Compound & Space group & Case & Method & EA [eV] \\
\hline
Ga3As2Sb & I-4m2 & (100) surface, 6.2 Å film & r²SCAN+D3(BJ) & 4.80 \\